Crystal, Symmetry, System, Theory, Remark, Result
tetragonal Ag2Ru5, I4/mmm, -, r²SCAN+SOC, -, average DOS within approximately ±0.2 eV of the Fermi level 1.011 states/eV per atom
tetragonal ordered Sr0.25Ca0.75S, P4/mmm, -, HSE06+BSE, -, index of refraction n at a wavelength of 589 nm accounting for electron-hole attraction 2.412
MoSi2-type Cr2Al, -, -, MACE-MPA-0 (machine-learned potential), -, cell volume per atom 13 Å³/atom
monoclinic Cs4AuHCl2, P2/m, "+1.5% [010] uniaxial strain, lateral dimensions fixed", r2SCAN, without LO-TO splitting, highest Γ-point phonon frequency 402 cm⁻¹
trigonal In4NP3, P3m1, -, HSE06, -, cell volume per atom 23 Å³/atom
Mg6SeSTe4, C2/m, -, PBEsol, -, bulk elastic modulus 55 GPa
monoclinic CaMg5Se6, Cm, -, rMS-RPBEl, doubtful, harmonic mean of the directional hole effective masses 0.828 m0
InB3PSb3, Pmm2, -, WC, -, average DOS within approximately ±0.2 eV of the Fermi level 0.258 states/eV per atom